CaGa3Al in I4mm, No. 107, Ge on the Al site, on 1 of 9 sublattice sites
functional: optB88-vdW
remark: doubtful: it includes the strain energy of another functional's geometry
substitution energy: 0.34 eV

SnNbVS6 in P3m1
functional: GAM
remark: doubtful: it includes the strain energy of another functional's geometry
formation energy: -0.33 eV/atom

In3PSb2 in Cm, No. 8, (010) face, 6.7 Å thick film
functional: hybrid DFT (HSE06)
remark: doubtful: it includes the strain energy of another functional's geometry
surface energy: 0.50 J/m2

FeRhCo2N in P2/m, No. 10, C on the N site, on 1 of 6 sublattice sites
functional: DFT (r2SCAN)
lattice constant a: 3.745 Å
lattice constant b: 3.745 Å
lattice constant c: 3.884 Å
mean distance from the doped site to its 6 nearest neighbours: 1.897 Å
change in volume per atom: 0.273 %